We ran ωB97M-V//ωB97X-D3(BJ) on the gas-phase dissociation YCl2(OMe)⁻ → YCl2⁻ + OCH3 (remark: not checked against measurements) and found that its energy change on dissociation at 0 K is 4.45 eV.
We ran ωB97M-V//ωB97X-D3(BJ) on the gas-phase dissociation ZnMe(OtBu)⁻ → Zn(OtBu) + CH3⁻ (remark: not checked against measurements; the ion is at best metastable) and found that its energy change on dissociation at 0 K is 3.00 eV.
We ran ωB97M-V//ωB97X-D3(BJ) on the gas-phase dissociation GeH3(NEtMe)⁺ → GeH2(NEtMe) + H⁺ (remark: not checked against measurements) and found that its energy change on dissociation at 0 K is 9.17 eV.
We ran ωB97M-V//ωB97X-D3(BJ) on the gas-phase dissociation SnEt⁻ → Sn⁻ + C2H5 (remark: not checked against measurements) and found that its energy change on dissociation at 0 K is 1.80 eV.